With r2SCAN+rVV10, we obtain for NaCl-type ytterbium(II) selenide a wavelength (dip in reflectance) of 510 nm and a reflectance (dip in reflectance) of 15 %. With r2SCAN+U, we obtain for Fe2Bi2O7 (space group Fd-3m, No. 227) a wavelength (dip in reflectance) of 480 nm and a reflectance (dip in reflectance) of 26 %. With r2SCAN meta-GGA, we obtain for ZnAuPtZr (space group F-43m, No. 216) a wavelength (dip in reflectance) of 450 nm and a reflectance (dip in reflectance) of 35 %. With r2SCAN meta-GGA, we obtain for IrTi3S6 (space group R-3, No. 148) a wavelength (dip in reflectance) of 490 nm and a reflectance (dip in reflectance) of 31 %. With r2SCAN meta-GGA, we obtain for AcIrSbO (space group P4/nmm) a wavelength (dip in reflectance) of 460 nm and a reflectance (dip in reflectance) of 26 %. Calculations on Ga4Rh2Zr3 (space group P-6, No. 174) with r2SCAN meta-GGA yield a wavelength (dip in reflectance) of 390 nm and a reflectance (dip in reflectance) of 47 %. With r2SCAN+rVV10, we obtain for YAg2SnCl8 (space group P2/m) a wavelength (dip in reflectance) of 660 nm and a reflectance (dip in reflectance) of 7 %. With r2SCAN meta-GGA, we obtain for SnIn3Au4Sr2 (space group P-4m2, No. 115) a wavelength (dip in reflectance) of 400 nm and a reflectance (dip in reflectance) of 44 %. Calculations on InScBa2O6 (space group Fm-3m, No. 225) with r2SCAN meta-GGA yield a wavelength (dip in reflectance) of 540 nm and a reflectance (dip in reflectance) of 0.0 %. With r2SCAN meta-GGA, we obtain for Mn5Si (space group P4/mmm) a wavelength (dip in reflectance) of 390 nm and a reflectance (dip in reflectance) of 45 %. Calculations on Au3LaCa2 (space group P4/mmm, No. 123) with r2SCAN meta-GGA yield a wavelength (dip in reflectance) of 450 nm and a reflectance (dip in reflectance) of 27 %. With r2SCAN meta-GGA, we obtain for Ti6MnGe2 (space group P-62m) a wavelength (dip in reflectance) of 450 nm and a reflectance (dip in reflectance) of 47 %. Calculations on Y3Ru2Sn (space group P4/mmm) with r2SCAN meta-GGA yield a wavelength (dip in reflectance) of 530 nm and a reflectance (dip in reflectance) of 46 %. Calculations on Ir2Ca2Ge2C (space group C2/m, No. 12) with r2SCAN meta-GGA yield a wavelength (dip in reflectance) of 520 nm and a reflectance (dip in reflectance) of 38 %. With r2SCAN+rVV10, we obtain for IrCa2Si (space group R3m, No. 160) a wavelength (dip in reflectance) of 720 nm and a reflectance (dip in reflectance) of 39 %. Calculations on LaYPtAg (space group F-43m) with r2SCAN meta-GGA yield a wavelength (dip in reflectance) of 580 nm and a reflectance (dip in reflectance) of 35 %. With r2SCAN meta-GGA, we obtain for RhRuZr2 (space group P4/mmm, No. 123) a wavelength (dip in reflectance) of 480 nm and a reflectance (dip in reflectance) of 42 %. Calculations on YPdP (space group P63/mmc) with r2SCAN meta-GGA yield a wavelength (dip in reflectance) of 400 nm and a reflectance (dip in reflectance) of 32 %. Calculations on GaZn2CoLa (space group P4/mmm, No. 123) with r2SCAN meta-GGA yield a wavelength (dip in reflectance) of 470 nm and a reflectance (dip in reflectance) of 44 %. Calculations on GaMgSc2C (space group P4/mmm, No. 123) with r2SCAN meta-GGA yield a wavelength (dip in reflectance) of 520 nm and a reflectance (dip in reflectance) of 38 %. Calculations on RhRuSc2 (space group P4/mmm, No. 123) with r2SCAN meta-GGA yield a wavelength (dip in reflectance) of 430 nm and a reflectance (dip in reflectance) of 37 %. Calculations on VTi7N8 (space group Fm-3m, No. 225) with r2SCAN meta-GGA yield a wavelength (dip in reflectance) of 420 nm and a reflectance (dip in reflectance) of 16 %. With r2SCAN meta-GGA, we obtain for Zn2Y3Ca (space group P4/mmm, No. 123) a wavelength (dip in reflectance) of 420 nm and a reflectance (dip in reflectance) of 41 %. Calculations on YPtZn2Al (space group Imm2) with r2SCAN meta-GGA yield a wavelength (dip in reflectance) of 480 nm and a reflectance (dip in reflectance) of 48 %.